DFT results

v2-sregTM predicts that CSe2 [P42/mnm] has a computed E<sub>g</sub> (direct) of 2.522 eV.

vdW-DF gives ZnHfO<sub>3</sub> [R3c, #161] an electron effective mass of 0.40 m_e.